Calculated properties

With harmonic transition-state theory on rev-vdW-DF2, we obtain for the reaction NH3* + F* → NH2* + HF* on Al/Rh-terminated RhAl(110) (remark: this method missed its lab check on barriers; a lower minimum lies just before the saddle) a log10 of the forward rate coefficient in s⁻¹ per surface site at 200 °C, for unit coverages of the reactants of 1.0, a log10 of the forward rate coefficient in s⁻¹ per surface site at 300 °C, for unit coverages of the reactants of 2.8 and a log10 of the forward rate coefficient in s⁻¹ per surface site at 400 °C, for unit coverages of the reactants of 4.1. With r²SCAN, we obtain for interstitial Au in alpha-quartz SiO2 [P3221] (charge +1, atom: O with 2 Si at 1.68 to 1.69 Å and 1 Au at 2.07 Å, 2.1 Å from the defect) a ground-state partial charge on oxygen from Bader analysis of -1.50 e and a defect-induced change in the Bader charge on oxygen of 0.12 e. Calculations on the band of the skeletal bend at N bonded to two C and Hf (mixed with the skeletal bend at Hf bonded to three N and O; rock of CH3 bonded to C; 2 modes per cell) at the reacting site after the step O-H* + Hf(NEtMe)4 → O-Hf(NEtMe)3* + HNEtMe on germanium (100)-(2×1) surface with one OH group and one hydrogen atom per dimer and the groups lined up on one side of the row (1.3 nm² cell) with rev-vdW-DF2 (remark: not checked against measurements; the product may have lower forms) yield a surface-normal component of the infrared intensity per cell of 3.3 km/mol. With optB88-vdW//rev-vdW-DF2, we obtain for CH₃C(C)CHC(CH₃)CO* → CH₃C(C)CHCCH₃* + CO* on Ru(0001) (remark: the same calculation in rev-vdW-DF2 missed its lab check) an energy barrier for the surface reaction from the adsorbed initial state of 1.02 eV.